First-principles data

cubic calcium lutetium oxide (CaLu2O4) (#227) by r²SCAN → E_form -3.64 eV/atom
RhSbS (P213) by r2SCAN+rVV10 → E_form -0.69 eV/atom